B3LYP-D4/C-PCM gives the second transition state in the aqueous cleavage of the Ge-N bond of Ge(OH)3-NH2 (a cluster model of the oxidised surface of a nitride of Ge) by water (3 further explicit waters, in pure water, associative path; at this point: Ge-N breaks) a Ge-N bond distance (bond to the leaving group) of 2.935 Å and an imaginary frequency magnitude of 94 cm-1.